DFT results

At the r2SCAN+U shifted to the HSE06 gap level, MgGe4V8O16F8 [P1, #1] shows a computed energy difference ΔE (absorption onset minus band gap) of 0.24 eV, a direct-transition absorption onset at α = 10 × 10⁴ cm⁻¹ of 1.94 eV and an ideal solar conversion efficiency of a 0.5 micron thick PV cell without phonon-assisted absorption of 22.4 %.
At the DFT-r2SCAN level, La7Ni2Ag [P4/mbm, #127] shows a ⟨V_Bader⟩(La) of 30.0 Å³, a ⟨V_Bader⟩(Ni) of 25.5 Å³ and a ⟨V_Bader⟩(Ag) of 35.2 Å³.
At the DFT-r2SCAN level, HfRhPdAl [F-43m, #216] shows a V/N of 15.8 Å³/atom.
At the DFT-r2SCAN level, Ba2Au4Ga3Si [P-4m2] shows a mean Bader effective charge QB of Ba of 1.32 e, a mean Bader effective charge QB of Au of -0.97 e, a mean Bader effective charge QB of Ga of 0.35 e and a mean Bader effective charge QB of Si of 0.20 e.
At the DFT-r2SCAN level, Pd12Cu3Au [P4/mmm, #123] shows a density of electronic states at εF of 1.18 per eV per atom.
According to r2SCAN+rVV10, BiICl4 [C2/c] has a dNN(I–Cl) of 2.57 Å and a dNN(Bi–Cl) of 2.64 Å.
At the r2SCAN+rVV10 level, CePu3Br8 [C2/m, #12] shows a normalized first moment of the occupied Pu 5f projected density of states about EF of -0.82 eV, a bromine 4p occupation number per atom of 5.2 and a normalized first moment of the occupied Br 4p projected density of states about EF of -5.09 eV.
At the DFT-r2SCAN level, Pd8Ge2Bi [C2/m] shows a mean imaginary dielectric constant ε₂ due to interband transitions at wavelengths of 800 to 2500 nm of 34.
At the DFT-r2SCAN level, Y2Ir4CuSi3 [P-4m2, #115] shows an interband ε2 at 3 eV of 14 and an interband ε2 at 5 eV of 7.8.
According to DFT-r2SCAN, Ni6ZnAl [P4/mmm, #123] has a V/N of 11.0 Å³/atom.
According to DFT-r2SCAN, KAgSO4 [P31c, #159] has a formation energy relative to the convex hull of 29 meV atom⁻¹, an E_coh of 4.06 eV atom⁻¹ and a ρ of 3.56 g cm⁻³.
According to DFT-HSE06, TbUSe4 [C2/m] (remark: 4f levels left out) has a computed minimum direct energy gap of 1.74 eV.
At the DFT-r2SCAN level, Pd6PtAg5 [Immm, #71] shows a N(EF) including spin-orbit coupling of 0.68 per eV per atom.
According to DFT-r2SCAN, Cu2FeInTe4 [I-4, #82] has a paramagnetic Curie temperature θp of -474 K.
At the DFT-r2SCAN level, Ca4Ag3Sn [Pmm2, #25] shows an interband ε2 at 3 eV of 4.3 and an interband ε2 at 5 eV of 3.8.
According to DFT-r2SCAN, CaPtZnGe2 [I-4m2, #119] has a reflectivity (450 nm) of 49 %, a reflectivity (550 nm) of 41 %, a reflectivity (633 nm) of 42 % and a reflectivity (650 nm) of 41 %.
At the r2SCAN shifted to the HSE06 gap level, AgCuScF6 [C2/c, #15] shows a direct-transition absorption onset at α = 1 × 10⁴ cm⁻¹ of 3.48 eV, a computed energy difference ΔE (absorption onset minus band gap) of 0.00 eV, a direct-transition absorption onset at α = 10 × 10⁴ cm⁻¹ of 3.50 eV, a 589 nm absorption coefficient due to k-conserving transitions of 0.00 per μm and an ideal solar conversion efficiency of a 0.5 micron thick PV cell without phonon-assisted absorption of 1.1 %.
According to r2SCAN+rVV10, SrMg5Sb4 [P-3m1, #164] has a CBM effective mass of 0.33 m0.
At the DFT-r2SCAN level, Cd2Si2As3P [C2, #5] shows a formation enthalpy of -0.22 eV atom⁻¹.
According to DFT-r2SCAN, YbPt3Ga2 [P6/mmm, #191] has an Yb 5d projected DOS at the Fermi level (states/eV per Yb atom) of 0.19, an Yb 4f projected DOS at the Fermi level (states/eV per Yb atom) of 1.26, a Pt 5d projected DOS at the Fermi level (states/eV per Pt atom) of 0.16, a Ga 4s projected DOS at the Fermi level (states/eV per Ga atom) of 0.036 and a Ga 4p projected DOS at the Fermi level (states/eV per Ga atom) of 0.27.
At the r2SCAN+U level, MgMnV(PO4)2F2 [P-1] shows a zz component of the Mg electric-field-gradient tensor in its principal axis system of 1.44 ×10²¹ V/m², an asymmetry parameter of the electric field gradient at Mg of 0.19, an unsigned quadrupole coupling constant (QCC) of Mg of 6.92 MHz, a highest Mg NQR frequency of 2.06 MHz, a zz component of the Mn electric-field-gradient tensor in its principal axis system of 5.98 ×10²¹ V/m² and an asymmetry parameter of the electric field gradient at Mn of 0.21.
According to DFT-r2SCAN, La2MgPd4Zn3 [P-4m2, #115] has a zz component of the La electric-field-gradient tensor in its principal axis system of 1.86 ×10²¹ V/m², an asymmetry parameter of the electric field gradient at La of 0.51, an unsigned quadrupole coupling constant (QCC) of La of 9.26 MHz, a highest La NQR frequency of 1.93 MHz, a zz component of the Mg electric-field-gradient tensor in its principal axis system of -0.13 ×10²¹ V/m² and an asymmetry parameter of the electric field gradient at Mg of 0.00.
At the r2SCAN+rVV10 level, C12H14N2OS [P-1, #2] shows an electron mass 18° off the [110] direction of 7.1 m0, an electron mass 19° off the [1−1−1] direction of 13 m0 and an electron mass 10° off the [101] direction of 19 m0.
At the r2SCAN+U+rVV10 level, Fe2PuCl8 [C2/m] shows a formation enthalpy of -1.49 eV atom⁻¹.